First-principles data

The (111) surface of La3MgO (space group Pm-3m) was studied in r²SCAN+rVV10, where its surface energy σ equals 1.10 J/m2. A (001) slab of Hf₃Os₂Sn₂ (space group I4/mmm) was studied in r2SCAN, where its surface energy σ equals 0.32 J/m2. A (112̄6) slab of ordered Mg₀.₅Cd₀.₅S (space group R3̄m) was studied in r²SCAN+rVV10, where its surface energy σ equals 0.83 J/m2. Within r²SCAN+rVV10, a (010) slab of RbAgTe (space group P1̄) is found to have a surface energy σ of 0.26 J/m2. A (112̄1) slab of LaNi₂Ir₃ (space group P6/mmm) (non-spin-polarized) was studied in PBEsol, where its surface energy σ equals 2.26 J/m2. The (010) surface of Ba3Pt7Au8 (space group Cmmm) was studied in r2SCAN, where its surface energy σ equals 1.13 J/m2. A (101̄0) slab of Co₂RuAl₃ (space group P3̄m1) (non-spin-polarized) was studied in r2SCAN, where its surface energy σ equals 2.83 J/m2. A (101) slab of MoS₃ (space group P2₁/m) was studied in r²SCAN+rVV10, where its surface energy σ equals 0.26 J/m2. Within r2SCAN, a (120) slab of Ta₂FeOsAl₂ (space group P2₁/m) is found to have a surface energy σ of 2.72 J/m2. A (111) slab of ScTaC (space group F4̄3m) was studied in r2SCAN, where its surface energy σ equals 2.18 J/m2. A (101̄0) slab of LiSc₆RuI₁₂ (space group R3̄) was studied in r²SCAN+rVV10, where its surface energy σ equals 0.24 J/m2. Within r²SCAN+rVV10, the (210) surface of MoN2 (space group Fd-3m) (remark: may be polar) is found to have a surface energy σ of 1.17 J/m2. A (120) slab of Y₆Ni₃Rh₃Bi₄Sb₂ (space group Pmm2) (non-spin-polarized) was studied in r2SCAN, where its surface energy σ equals 1.17 J/m2. Within r²SCAN+rVV10, a (121) slab of Na₂Ni₃Ge₅ (space group Ibam) (non-spin-polarized) is found to have a surface energy σ of 0.93 J/m2. Within r2SCAN, a (111) slab of baddeleyite-type TiO₂ is found to have a surface energy σ of 1.11 J/m2. Measurements on TiO2 (rutile, P42/mnm) find a mean surface energy of 2.2 J/m² (surface enthalpy). A (100) slab of Bi₄Al₅Ir₃O₁₈ (space group P2) was studied in r2SCAN (remark: perhaps lowered by a distortion), where its surface energy σ equals 1.08 J/m2. A (100) slab of Li₇Co(O₂)₈ (space group C2/m) was studied in r2SCAN, where its surface energy σ equals 0.61 J/m2. A (101̄1) slab of ReAu₅Bi₃Sb₃As₆ (space group P3̄) was studied in r2SCAN, where its surface energy σ equals 0.37 J/m2. A (112) slab of V₂Ru (space group I4/mmm) was studied in r2SCAN, where its surface energy σ equals 3.28 J/m2. Within r2SCAN, a (0001) slab of Ti₆Al₂Sn₂N₃ (space group R3̄m) is found to have a surface energy σ of 0.25 J/m2. A (013) slab of Ag₂BiIClF₃ (space group P1̄) was studied in r2SCAN (remark: perhaps lowered by a distortion), where its surface energy σ equals 0.15 J/m2. A (120) slab of CdBeS₂ (space group Pna2₁) was studied in r²SCAN+rVV10, where its surface energy σ equals 0.64 J/m2. A (101̄0) slab of BaBe₃O₄ (space group P6₃22) was studied in r2SCAN, where its surface energy σ equals 1.25 J/m2. Within r2SCAN, a (010) slab of double perovskite La₂MgZrO₆ is found to have a surface energy σ of 1.26 J/m2.